r²SCAN+rVV10 run on RbNbS6 [Cc] finished: formation energy per atom = -0.84 eV per atom